GGA-PBEsol predicts that Pb3Ge2Sn in I-4m2 (-2.25% biaxial strain in the (001) plane) has a mean atomic volume of 33.1 Å³/atom.
vdW-DF-cx gives HfPtO4 in Cmmm (started as Cmmm) (remark: doubtful: it includes the strain energy of another functional's geometry) an E_form of -2.15 eV atom⁻¹.
r²SCAN predicts that Y2Ru2O7 in Fd-3m (-3% biaxial strain in the (001) plane, other dimensions held) (remark: doubtful) has a ΔE vs. the undeformed cell of 35.54 meV/atom.
GGA-PBEsol predicts that MoRh4Cu in I422 has an E_form of 0.21 eV atom⁻¹.
CHGNet 0.3.0 (machine-learned potential) gives V5Pd in P4/mmm (+1.6% biaxial strain in the (001) plane, other dimensions held) a ΔE vs. the undeformed cell of 7.866 meV/atom and an avg. in-plane stress (+ = tension) of 5.405 GPa.
LDA gives BaNiBi2 in Cmcm a density of states N(E) averaged over approximately EF ± 0.2 eV of 0.397 states/eV per atom.
r²SCAN gives CaSnO3 in P4/mbm an effective mass of electrons of 0.30 m₀.
GGA-PBEsol predicts that Pt3Ni5 in I-4m2 has an E_form of -0.06 eV atom⁻¹.
HSE06+D3 predicts that HP1-SiS2 in P21/c has an a of 6.399 Å, a b-axis length of 7.883 Å, a length of lattice vector c of 5.863 Å, a volumetric mass density of 2.133 g/cm3, an avg. NN distance rNN of 2.123 Å and an angle β between the conventional lattice vectors a and c of 103.9 °. As measured, SiS2 (orthorhombic, Ibam) has a density of 2.02 g/cm³.
HSE06+D3 predicts that C19H14F6N2 in P-1 (at 1 GPa) has a theoretical direct band gap of 2.617 eV.
MACE-MPA-0 (machine-learned potential) gives TaNbO5 in Cm (+4.5% shear strain between [001] and [010]) a ΔE vs. the undeformed cell of 3.138 meV/atom and a shearing stress of 1.175 GPa.
GGA-PBEsol gives Ba3ScBi2O9 in P-3m1 an E_form of -2.33 eV atom⁻¹.
LDA gives C20H17N3O3 in P1 (at 0.5 GPa) (remark: doubtful) a hole eff. mass (directional harmonic avg.) of 8.413 m₀.
WC predicts that Fe6ZnSi in P-6m2 (remark: doubtful: it includes the strain energy of another functional's geometry) has an E_form of -0.12 eV atom⁻¹.
HSE gives PbSn2Se3 in P-3m1 a mean atomic volume of 27.9 Å³/atom.
r²SCAN predicts that HfWTi3C5 in R3m (at 4 GPa) has a theoretical VBM–CBM gap of 0.00 eV.
HSE gives Mn2Co4SiGe in P4/mmm a transverse sound velocity vt of the polycrystalline aggregate of 3.545 km s⁻¹ and a Debye temperature from elastic wave velocities of 522.0 K.
HSE gives ordered KTa0.5Nb0.5O3 in Cm (+2% uniaxial strain along [001]) a theoretical VBM–CBM gap of 3.33 eV. Measurements on unstrained KTa0.5Nb0.5O3 (alloy) find a band gap of 3.6 eV.
vdW-DF2 predicts that MgCoPb in P4/nmm has a bulk modulus B of 51 GPa.
N12 predicts that Mg2LaTaO6 in R-3 has a theoretical direct band gap of 4.265 eV.
r²SCAN predicts that V5Si in Cmmm (-1% biaxial strain in the (001) plane) has a density of states N(E) averaged over approximately EF ± 0.2 eV of 0.883 states/eV per atom, a ΔE vs. the undeformed cell of 2.209 meV/atom and an avg. in-plane stress (+ = tension) of -2.318 GPa.
PET-OMat-S (machine-learned potential) predicts that ordered TiNiGe0.25Si0.75 in Pm has an E_form of -0.78 eV atom⁻¹.
GGA-PBEsol predicts that ordered InTa0.5Nb0.5O4 in P2 (-1.2% biaxial strain in the (010) plane) has a distance from Ta to its farthest first-shell neighbor of 2.117 Å and a (010) out-of-plane strain of 1.304 %.
r²SCAN gives RuZrVN2 in R3m an E_form of -0.88 eV atom⁻¹.
rVV10 predicts that ordered SnS0.2Se1.8 in P3m1 has a C33 of 32.69 GPa, a C44 of 9.09 GPa and a Poisson's ratio νH in the Hill approximation of 0.290.
HSE predicts that Sr2NiAg in P63/mmc has a theoretical VBM–CBM gap of 0.00 eV.
HSE06+D3 predicts that Sc4S2TeSeCl4 in Cm has a mean atomic volume of 25.6 Å³/atom.
GGA-PBEsol gives Cs2IrF6 in P-3m1 an a of 6.185 Å, a length of lattice vector c of 5.027 Å, a volumetric mass density of 5.704 g/cm3 and an avg. NN distance rNN of 2.209 Å. Experimentally, it has a = 6.24, c = 5 Å (hexagonal, X-ray powder diffraction).
r²SCAN predicts that Ce2N2Cl5 in Cmmm has a density of states N(E) averaged over approximately EF ± 0.2 eV of 1.179 states/eV per atom.
r²SCAN predicts that LaPdZn in Pnma (-1% uniaxial strain along [001]) has a mean atomic volume of 21.5 Å³/atom.
rSCAN predicts that Ga2B2NAs3 in Amm2 has a density of states N(E) averaged over approximately EF ± 0.2 eV of 0.098 states/eV per atom.
PET-OMAD-S (machine-learned potential) predicts that ordered Cd0.6Mg0.4Se in Imm2 has a mean atomic volume of 27.3 Å³/atom.